DFT results

As1 Cu3 S1 Se3 (space group R3m, #160), P = 1 GPa
functional: HSE06 hybrid DFT
volume per atom: 20.5 Å3/atom